Simulation summary

Task: estimate the harmonic transition-state theory on optB88-vdW//rev-vdW-DF2 result for the reaction Ru(CH3)Cp(CO)2* → RuCp(CO)2* + CH3* on Ru(0001) precovered with 6.3 CH3 per nm² (1.59 nm² cell) (remark: the same calculation in rev-vdW-DF2 missed its lab check on clean surfaces' barriers; the layer rearranges into a higher form than its reference, and a lower one may exist; the search may have missed a lower arrangement of the layer; any barrier to entering the layer is left out; may be too fast, as any rise to the separated fragments isn't counted).
Answer: log10(sr) at 300 °C, with sr the reactive sticking coefficient without blocking by the layer -2.7